DFT (PBEsol) predicts that a (111)-oriented surface of L12 TaCo3 (6.2 Å film) has a work function of 5.05 eV.
DFT (PBEsol) predicts that a (111)-oriented surface of cubic Ag2O (Pn-3m, No. 224) (5.4 Å film) has an ionization potential of 5.41 eV.